DFT results

At the DFT-r2SCAN level, the (331) surface of ZrAu2Cd (space group Fm-3m) shows a surface formation energy of 1.31 J/m².

At the DFT-r2SCAN level, the Sc3IrO(132) surface (space group No. 63) shows a surface formation energy of 1.41 J/m².

According to r2SCAN+D4, the TiGeTe4(041) surface (space group No. 36) (remark: may be polar) has a surface formation energy of 0.23 J/m².

According to DFT-r2SCAN, the Cu16Cd8Si8TeSe24S7(11-2) surface (space group No. 8) (remark: may be polar) has a surface formation energy of 0.51 J/m².

According to DFT-r2SCAN, the Sc2PdIn(102) surface (space group No. 123) has a surface formation energy of 1.12 J/m².

At the DFT-r2SCAN level, the Sc4AgAlSi4(121) surface (space group No. 83) shows a surface formation energy of 1.40 J/m².

According to DFT-PBEsol, the Zr4SiN2(023) surface (space group No. 63) has a surface formation energy of 2.05 J/m².

At the DFT-r2SCAN level, the (101) facet of zinc indium selenide (ZnIn2Se4) (space group No. 82) shows a surface formation energy of 0.54 J/m².

At the DFT-r2SCAN level, the HfTi2N2(011) surface (space group No. 71) shows a surface formation energy of 2.32 J/m².

According to r2SCAN+rVV10, the (100) surface of ZnC4H2O4·2H2O (space group P21/c) has a surface formation energy of 0.25 J/m².

According to DFT-r2SCAN, the Hf6CN(10-11) surface (space group No. 163) has a surface formation energy of 2.30 J/m².

According to r2SCAN+rVV10, the (100) facet of orthorhombic perovskite barium uranate(IV) has a surface formation energy of 0.86 J/m².

According to DFT-r2SCAN, the (010) surface of Mg2TiIr3 (space group Cmmm) has a surface formation energy of 2.16 J/m².

According to DFT-r2SCAN, the Ta2VB4(001) surface (space group No. 71) has a surface formation energy of 3.76 J/m².

According to DFT-r2SCAN, the Ta4ZnB(001) surface (space group No. 125) has a surface formation energy of 2.64 J/m².

At the DFT-r2SCAN level, the (0001) surface of Hf2SnC MAX phase (space group P63/mmc) shows a surface formation energy of 1.91 J/m².